Computed values

compound	space group	case	functional	remark	result
K2AgCuTe2	P-6m2	-	mBEEF	-	hole effective mass mh* harmonically averaged over directions 0.175 m0
SiN2	Pa-3	+1.2% uniaxial strain along [001]	GFN1-xTB (tight binding)	doubtful	electron effective mass m* 1.95 m0
monoclinic Y4Sn3Si5 (yttrium tin silicide)	C2	-	DFT (PBEsol)	-	N(E) within ~0.4 eV of EF 0.413 states/eV per atom
hexagonal YIn3C3 (yttrium indium carbide)	P63/mmc	-	DFT (PBEsol)	-	ΔEf 0.47 eV/atom
orthorhombic Na2MnS2 (sodium manganese sulfide)	Ibam	on the lattice of Na2CoS2	r2SCAN meta-GGA	-	elastic Debye temperature θD 304.5 K
rhombohedral PbCd4Te5 (lead cadmium telluride)	R3m	-	DFT (PBEsol)	-	electron effective mass m* 0.14 m0
beta-RbCuC2	-	-	r2SCAN meta-GGA	doubtful	hole effective mass mh* harmonically averaged over directions 0.992 m0
Lu2IrCo	P4/mmm	at 2.5 GPa	vdW-DF-cx	-	theoretical bandgap energy 0.00 eV
cubic NbTe2 (niobium telluride)	Pa-3	-	r²SCAN+D3(BJ)	-	ΔEf -0.13 eV/atom
trigonal RbNiO6I	P312	-	PET-OMAD-S (machine-learned potential)	-	cell volume per atom 15.5 Å3/atom
tetragonal Bi2FeScO6 (bismuth iron scandium oxide)	P4/mmm	on the lattice of Bi2FeAlO6	DFT-LDA	-	total magnetic moment per atom 0.13 Bohr magnetons per atom
trigonal As2PTe3	P-3m1	-	DFT-LDA	-	N(E) within ~0.4 eV of EF 0.221 states/eV per atom
tetragonal SnGeS4	P-42c	-	HSE06 hybrid DFT	doubtful: it includes the strain energy of another functional's geometry	ΔEf -0.35 eV/atom
Nb4InAlC2	P-6m2	-	RPA@r²SCAN	-	ΔEf -0.56 eV/atom
Co8InSiAl6	Fmmm	-	MACE-MPA-0 (machine-learned potential)	-	B0 184 GPa
C8H6N2O2Se4	P-1	+0.8% biaxial strain in the (100) plane	mTASK	doubtful	electron effective mass m* 0.92 m0
MnFe6Ge6	Immm	-	MACE-MPA-0 (machine-learned potential)	-	ΔEf -0.08 eV/atom
orthorhombic PbHgSe2 (lead mercury selenide)	Pmc21	-	DFT (PBEsol)	without LO-TO splitting	highest optical phonon frequency at Γ 182 cm⁻¹
CBr3F3Ge	C2/m	at 1 GPa	ωB97X	-	theoretical minimum direct band gap 9.680 eV
tetragonal Ga5N3As2	I4/mmm	-	r2SCAN meta-GGA	-	theoretical bandgap energy 0.00 eV
Pd2Se3	R-3m	at 2 GPa	rVV10	-	N(E) within ~0.2 eV of EF 0.568 states/eV per atom
orthorhombic Ti2Ag intermetallic	Cmcm	-	HISS	-	theoretical bandgap energy 0.00 eV
2H-NbS2	P63/mmc	-1% uniaxial strain along [11-20]	rev-vdW-DF2	-	cell volume per atom 18.7 Å3/atom
monoclinic La4IrRh3Au2 intermetallic	Cm	+2.25% uniaxial strain along [100]	r2SCAN meta-GGA	-	lattice constant a 8.187 Å; lattice parameter b 7.810 Å; cell parameter along the c axis 7.601 Å; ρ_calc 10.30 g cm⁻³; ⟨dNN⟩ 2.790 Å; minimum first-shell coordination distance d_min of La 2.896 Å